| Compound | Case | Theory | Remark | Result |
|---|---|---|---|---|
| decomposition of adsorbed RhH(PF3)4 to adsorbed RhH(PF3)3 and adsorbed PF3 on the Rh(111) surface | - | harmonic transition-state theory on RPBE//rev-vdW-DF2 | an adsorbed state has a lower form, perhaps behind a barrier; no saddle was found on the path; the reactant is unbound in this method, so this means little | decadic logarithm of the forward rate coefficient in s⁻¹ at 200 °C 13.0; decadic logarithm of the forward rate coefficient in s⁻¹ at 300 °C 13.1; decadic logarithm of the forward rate coefficient in s⁻¹ at 400 °C 13.1 |
| surface reaction CH3N(CH)CH2_ads → CH3N(CH)CH_ads + H_ads on RhAl(110), Al/Rh termination | - | harmonic transition-state theory on rev-vdW-DF2 | this method missed its lab check on barriers | decadic logarithm of the forward rate coefficient in s⁻¹ at 200 °C 5.9; decadic logarithm of the forward rate coefficient in s⁻¹ at 300 °C 7.1; decadic logarithm of the forward rate coefficient in s⁻¹ at 400 °C 7.9; log10 of the reverse rate constant in s⁻¹ at 300 °C, per site at unit coverages 8.5 |
| SiCl2CH2CHCH2(ads) → CH2CHCH2(ads) + SiCl2(ads) on CoSi2(111) with Si termination | - | harmonic transition-state theory on rev-vdW-DF2 | this method missed its lab check on barriers | decadic logarithm of the forward rate coefficient in s⁻¹ at 200 °C 7.2; decadic logarithm of the forward rate coefficient in s⁻¹ at 300 °C 8.4; decadic logarithm of the forward rate coefficient in s⁻¹ at 400 °C 9.3; log10 of the reverse rate constant in s⁻¹ at 300 °C, per site at unit coverages 9.7 |
| the reaction AlCl3F* → AlCl3* + F* on Al-terminated γ-TiAl(110) | - | harmonic transition-state theory on optB88-vdW//rev-vdW-DF2 | the same calculation in rev-vdW-DF2 missed its lab check on barriers | decadic logarithm of the forward rate coefficient in s⁻¹ at 200 °C 9.9; decadic logarithm of the forward rate coefficient in s⁻¹ at 300 °C 10.5; decadic logarithm of the forward rate coefficient in s⁻¹ at 400 °C 10.9; log10 of the reverse rate constant in s⁻¹ at 300 °C, per site at unit coverages 10.1 |
| the reaction AlH(N(CH3)2)2* → AlH(N(CH3)2)* + N(CH3)2* on Al/Co-terminated CoAl(110) | - | harmonic transition-state theory on rev-vdW-DF2 | this method missed its lab check on barriers | decadic logarithm of the forward rate coefficient in s⁻¹ at 200 °C 6.9; decadic logarithm of the forward rate coefficient in s⁻¹ at 300 °C 8.1; decadic logarithm of the forward rate coefficient in s⁻¹ at 400 °C 9.0; log10 of the reverse rate constant in s⁻¹ at 300 °C, per site at unit coverages 8.6; log10 of the reaction probability per gas-surface collision at 300 °C 0.0 |
| reaction Ti(CH3)(Cp)* → Ti(Cp)* + CH3* on Si-terminated C54-TiSi2(111) | - | harmonic transition-state theory on optB88-vdW//rev-vdW-DF2 | the same calculation in rev-vdW-DF2 missed its lab check on barriers | decadic logarithm of the forward rate coefficient in s⁻¹ at 200 °C 11.4; decadic logarithm of the forward rate coefficient in s⁻¹ at 300 °C 11.7; decadic logarithm of the forward rate coefficient in s⁻¹ at 400 °C 11.8; log10 of the reverse rate constant in s⁻¹ at 300 °C, per site at unit coverages 1.4 |
| *CCHCHCHCHC + *O → *CCHCHCCHC + *OH on Ru(10-11) | - | harmonic transition-state theory on rev-vdW-DF2 | this method missed its lab check on barriers | log10 of the forward rate constant in site⁻¹ s⁻¹ at 200 °C and unit coverages -0.4; log10 of the forward rate constant in site⁻¹ s⁻¹ at 300 °C and unit coverages 2.0; log10 of the forward rate constant in site⁻¹ s⁻¹ at 400 °C and unit coverages 3.7; log10 of the reverse rate constant in s⁻¹ at 300 °C, per site at unit coverages 2.8 |
| reaction Mo(acac)2* + O* → Mo(acac)* + CH3C(O)2CHC(CH3)O* on Mo(321) | acac: acetylacetonate | harmonic transition-state theory on rev-vdW-DF2 | this method missed its lab check on barriers; a much lower path may exist; only an estimate, as no saddle converged | log10 of the forward rate constant in site⁻¹ s⁻¹ at 200 °C and unit coverages -12.7; log10 of the forward rate constant in site⁻¹ s⁻¹ at 300 °C and unit coverages -8.1; log10 of the forward rate constant in site⁻¹ s⁻¹ at 400 °C and unit coverages -4.8; log10 of the reverse rate constant in s⁻¹ at 300 °C, per site at unit coverages -3.0 |
| reaction SiH4* + Cl* → SiH3* + HCl* on Ni/Si-terminated NiSi(010) (axes b < a < c) | - | harmonic transition-state theory on rev-vdW-DF2 | this method missed its lab check on barriers | log10 of the forward rate constant in site⁻¹ s⁻¹ at 200 °C and unit coverages 1.2; log10 of the forward rate constant in site⁻¹ s⁻¹ at 300 °C and unit coverages 3.4; log10 of the forward rate constant in site⁻¹ s⁻¹ at 400 °C and unit coverages 4.9 |
| cyclo[CCHCHCHCH]* → cyclo[CCCHCHCH]* + H* on θ-CuAl2(001) with Al termination | - | harmonic transition-state theory on rev-vdW-DF2 | this method missed its lab check on barriers; the surface itself rearranges | decadic logarithm of the forward rate coefficient in s⁻¹ at 200 °C 0.8; decadic logarithm of the forward rate coefficient in s⁻¹ at 300 °C 3.0; decadic logarithm of the forward rate coefficient in s⁻¹ at 400 °C 4.6; log10 of the reverse rate constant in s⁻¹ at 300 °C, per site at unit coverages 4.7 |
| reaction Ir(MeCp)(cod)* → Ir(cyclo[C(CH2)CHCHCHCH])(cod)* + H* on Ir(211) | cod: 1,5-cyclooctadiene | harmonic transition-state theory on r2SCAN+rVV10//rev-vdW-DF2 | the same calculation in rev-vdW-DF2 missed its lab check on barriers | decadic logarithm of the forward rate coefficient in s⁻¹ at 200 °C 9.3; decadic logarithm of the forward rate coefficient in s⁻¹ at 300 °C 9.9; decadic logarithm of the forward rate coefficient in s⁻¹ at 400 °C 10.4; log10 of the reverse rate constant in s⁻¹ at 300 °C, per site at unit coverages -1.2; log10 of the reaction probability per gas-surface collision at 300 °C 0.0 |
| the reaction SiC* → C* + Si* on Al/Ni-terminated NiAl(110) | - | harmonic transition-state theory on optB88-vdW//rev-vdW-DF2 | the same calculation in rev-vdW-DF2 missed its lab check on barriers | decadic logarithm of the forward rate coefficient in s⁻¹ at 200 °C 4.4; decadic logarithm of the forward rate coefficient in s⁻¹ at 300 °C 5.8; decadic logarithm of the forward rate coefficient in s⁻¹ at 400 °C 6.8; log10 of the reverse rate constant in s⁻¹ at 300 °C, per site at unit coverages 5.9 |
| dissociation of adsorbed Al(CH3)Br into adsorbed Al(CH3) and Br on W(110) | - | harmonic transition-state theory on r2SCAN+rVV10//rev-vdW-DF2 | the same calculation in rev-vdW-DF2 missed its lab check on barriers; a bond is so stretched that an adsorbate may be little more than its pieces | decadic logarithm of the forward rate coefficient in s⁻¹ at 200 °C 12.1; decadic logarithm of the forward rate coefficient in s⁻¹ at 300 °C 12.2; decadic logarithm of the forward rate coefficient in s⁻¹ at 400 °C 12.3 |
| the reaction MoNI* → MoN* + I* on Mo/N-terminated β-Mo2N(001) | - | harmonic transition-state theory on rev-vdW-DF2 | this method missed its lab check on barriers | decadic logarithm of the forward rate coefficient in s⁻¹ at 200 °C 10.1; decadic logarithm of the forward rate coefficient in s⁻¹ at 300 °C 10.5; decadic logarithm of the forward rate coefficient in s⁻¹ at 400 °C 10.8; log10 of the reverse rate constant in s⁻¹ at 300 °C, per site at unit coverages 11.3 |
| CH2C(CH)CH2* → CH2C(CH)CH* + H* on Ru/Si-terminated RuSi(110) with the CsCl structure | - | harmonic transition-state theory on rev-vdW-DF2 | this method missed its lab check on barriers | decadic logarithm of the forward rate coefficient in s⁻¹ at 200 °C 5.1; decadic logarithm of the forward rate coefficient in s⁻¹ at 300 °C 6.4; decadic logarithm of the forward rate coefficient in s⁻¹ at 400 °C 7.4; log10 of the reverse rate constant in s⁻¹ at 300 °C, per site at unit coverages 9.8 |
| Al–I bond cleavage in Al(CH3CH(CH2)CH3)I2* yielding Al(CH3CH(CH2)CH3)I* and I* on the Al/Sc termination of Al3Sc(111) | - | harmonic transition-state theory on r2SCAN+rVV10//rev-vdW-DF2 | the same calculation in rev-vdW-DF2 missed its lab check on barriers | decadic logarithm of the forward rate coefficient in s⁻¹ at 200 °C 11.1; decadic logarithm of the forward rate coefficient in s⁻¹ at 300 °C 11.3; decadic logarithm of the forward rate coefficient in s⁻¹ at 400 °C 11.4; log10 of the reverse rate constant in s⁻¹ at 300 °C, per site at unit coverages 9.7; log10 of the reaction probability per gas-surface collision at 300 °C 0.0 |